compound & space group & functional & remark & result \\
\hline
GaI4In2Na & P2/m & PBEsol & doubtful & orientationally averaged effective hole mass (harmonic average) 0.206 m0 \\
MgCdSeS & P1 & SCAN+rVV10 & doubtful & orientationally averaged effective hole mass (harmonic average) 0.574 m0 \\
Bi2La2O4SSe & Pm & r2SCAN & doubtful & orientationally averaged effective hole mass (harmonic average) 1.294 m0 \\
As4Ga5Sb & Imm2 & r2SCAN+D3(BJ) & - & orientationally averaged effective hole mass (harmonic average) 0.116 m0 \\
Hg3MgS4 & P-43m & PBEsol & - & orientationally averaged effective hole mass (harmonic average) 0.156 m0; Hill-averaged shear modulus GH 16.05 GPa; Young's modulus E in the Hill approximation 44.16 GPa; elastic stiffness constant C11 70.91 GPa; elastic stiffness constant C12 53.51 GPa \\
potassium yttrium tetrafluoride & P4/mmm & TASK & doubtful & orientationally averaged effective hole mass (harmonic average) 2.643 m0 \\
Ca2HgTe4Zn & R3m & r2SCAN+D4 & - & orientationally averaged effective hole mass (harmonic average) 0.251 m0 \\
PbS3SeZn2 & Cm & r2SCAN & - & orientationally averaged effective hole mass (harmonic average) 0.288 m0 \\